Calculated properties

Task: estimate the DFT-LDA result for GaAl5As2Sb4 (space group P3m1).
Answer: calculated largest energy gap near the Fermi level 0.216 eV and calculated E_LUMO − E_HOMO 0.216 eV

Q: What does DFT-LDA give for MgAl3Sc2Cd2 (space group Immm)?
A: The calculated band gap is 0.00 eV.

Q: What does DFT (r2SCAN) give for a ScAgSn(10-10) slab (space group P63mc) (11.8 Å slab)?
A: The work function φ is 4.55 eV.

Q: What does hybrid DFT (HSE06) give for a CuZnGaSe3(010) slab (space group Cm) (7.9 Å slab)?
A: The nearest-neighbor distance averaged over all atoms is 2.381 Å, the extent of the slab's atomic coordinates along the surface normal is 6.575 Å and the shortest nearest-neighbor distance is 2.333 Å.

Q: What does MACE-MPA-0 (machine-learned potential) give for Y3ScIn4 (space group P4/mmm)?
A: The average volume per atom is 26.0 A^3/atom.

Task: estimate the BEEF-vdW result for a LiPoO2Br(010) slab (space group P21/m) (8.2 Å slab).
Answer: IP 6.64 eV

Task: estimate the r2SCAN+SOC result for Zn substituting for Al in MgLa2Al (space group P4/mmm) (1 in 8).
Answer: substitution energy 0.09 eV

Q: What does DFT (PBEsol) give for Li substituting for Mg in MgLa2Pd3As4 (space group P-4m2) (1 in 4)?
A: The substitution energy is -0.36 eV.

Q: What does DFT (PBEsol) give for a W2CoPt(100) slab (space group I4/mmm) (9.4 Å slab)?
A: The DOS within ~0.2 eV of EF is 0.923 states/eV per atom.

Q: What does DFT (PBEsol) give for Zr2VSe6 (space group R-3)?
A: The magnetic moment is 0.13 Bohr magnetons per atom.

Q: What does r2SCAN+D3(BJ) give for a neutral Sn vacancy (next to 6 S) in a sheet of Sn4TeS7 (36-atom cell) (remark: doubtful)?
A: The IP is 6.45 eV.

Task: estimate the DFT-LDA result for a Sc2CoSiGe(010) slab (space group C2/m) (7.8 Å slab).
Answer: DOS within ~0.2 eV of EF 0.965 states/eV per atom

Task: estimate the BEEF-vdW result for the neutral point defect Sc(Au) in ScPdAuAg (space group I-4m2) (32-site supercell, all Δμ = 0 relative to the elemental phases) (remark: doubtful: it includes the strain energy of another functional's geometry).
Answer: defect formation enthalpy ΔHf 0.82 eV

Q: What does DFT (r2SCAN) give for a Mg5In(10-10) slab (space group R32) (7.9 Å slab)?
A: The work function φ is 3.59 eV.

Measurements on SiC (phase not stated) find a Knoop hardness of 2500 kgf/mm² (CVD), a longitudinal speed of sound of 12200 m/s (ceramic, density 3.1 g/cm3, acoustic microscopy pulse echo) and a transverse speed of sound of 7.5 km/s (ceramic, 298 K, hot-pressed). Measurements on SiC (α, P63mc) find a Poisson's ratio of 0.16 (ceramic, sintered).
Task: estimate the DFT (r2SCAN) result for silicon carbide (space group P42/mnm).
Answer: elastic constant C33 551.5 GPa, elastic constant C44 163.1 GPa, ν (Hill average) 0.198, hardness (Vickers, empirical estimate) 24.27 GPa, vL (polycrystal) 11.74 km s⁻¹ and transverse acoustic velocity vT in polycrystalline form 7.204 km s⁻¹

Task: estimate the r2SCAN+D3(BJ) result for YRh2Zn2 (space group P4/mbm).
Answer: E_f -0.58 eV per atom

Task: estimate the DFT (r2SCAN) result for a CsCuF3(100) slab (space group P4/mbm) (9.7 Å slab) (remark: doubtful).
Answer: magnetic moment 0.20 Bohr magnetons per atom

Q: What does hybrid DFT (HSE06) give for the (11-20) surface of AlSnS2 (space group R-3m) (5.2 Å film) (remark: doubtful: it includes the strain energy of another functional's geometry)?
A: The surface energy per unit area is 0.61 J m⁻².

Q: What does DFT (PBEsol) give for HfZrSn2S8 (space group C2/m)?
A: The calculated largest energy gap near the Fermi level is 0.321 eV and the calculated E_LUMO − E_HOMO is 0.321 eV.

Task: estimate the hybrid DFT (HSE06) result for a PtPS(001) slab (space group P213) (8.7 Å slab) (remark: doubtful: it includes the strain energy of another functional's geometry).
Answer: surface energy per unit area 0.20 J m⁻²

Task: estimate the r2SCAN+rVV10 result for Zr6FeAs2 (space group P-62m).
Answer: E_f -0.73 eV per atom

Task: estimate the SCAN+rVV10 result for a two-dimensional structure of thiodithiazyl dichloride (remark: doubtful).
Answer: IP 6.41 eV

Task: estimate the DFT (r2SCAN) result for a Fe4Co4Ni5(100) slab (space group I4/m) (13.4 Å slab).
Answer: magnetic moment 1.77 Bohr magnetons per atom

Task: estimate the DFT (PBEsol) result for Rb2GeClI2Br (space group Immm).
Answer: electron band mass 0.17 m_e

Task: estimate the CHGNet 0.3.0 (machine-learned potential) result for ordered Sc0.5Ga0.5N (space group Cm).
Answer: average volume per atom 12.7 A^3/atom

Q: What does DFT (r2SCAN) give for TaNb3Ni4 (space group I4mm)?
A: The bulk modulus is 210 GPa.

Task: estimate the hybrid DFT (HSE06) result for a Mg2HgZnS4(11-20) slab (space group P3m1) (9.9 Å slab).
Answer: calculated minimum vertical band gap 2.764 eV

Task: estimate the r2SCAN+rVV10 result for MgCrO3 (space group R-3).
Answer: DOS within ~0.4 eV of EF 0.453 states/eV per atom, spin polarization near the Fermi level 100 % and highest spin magnetic moment among all atomic sites 1.884 μB

Task: estimate the DFT (PBEsol) result for a CrMo3C2N2(11-20) slab (space group P3m1) (5.6 Å slab).
Answer: magnetic moment 0.11 Bohr magnetons per atom

Task: estimate the PBEsol0 result for Sn2Ge3STe4 (space group Cm).
Answer: calculated band gap 1.30 eV

Q: What does DFT (PBEsol) give for a (100)-cut slab of TiPt3 (t ≈ 8 Å, outermost Pt atoms replaced with Ir)?
A: The DOS within ~0.2 eV of EF is 0.902 states/eV per atom.

Q: What does PET-OMat-S (machine-learned potential) give for IrNiGe2 (space group Pmc21)?
A: The average volume per atom is 14.8 A^3/atom.